Task: estimate the HSE06-D3(BJ)//r2SCAN+rVV10 with a ωB97M-V cluster correction result for the etch step (*O)3SiF + HF(g) → (*O)2SiF2 + *OH (HF breaking the Si-O back bond, with a neighbouring group of the surface as the proton's relay) on non-crystalline SiO2 with free OH at an areal density of 1.4 nm⁻² (attack on the 1.63 Å bond of the Si with pre-reaction bonds to F (1.58 Å) and O (1.63, 1.63, 1.65 Å), in a cell of 1.45 nm²) (remark: r2SCAN+rVV10 missed its lab check on barriers; one patch of a glass that a learned potential made; one site of one small amorphous model; other bonds change too; the surface is metastable, as it has a lower form).
Answer: activation energy from the adsorbed state 1.77 eV, transition-state energy relative to the separated reactants 1.21 eV and E_a,rev 2.46 eV

Q: What does hybrid DFT (HSE06) give for the Zr self-interstitial in monoclinic zirconium oxide (spin magnetic moments of 1 and 0 μB in charge states +3 and +2, respectively) (remark: such barriers missed their lab check, and real ones can be far lower)?
A: The classical electron-capture energy barrier from the crossing of the configuration-coordinate curves, initial charge +3 is 0.41 eV and the Marcus electron-capture barrier, q = +3 is 0.25 eV.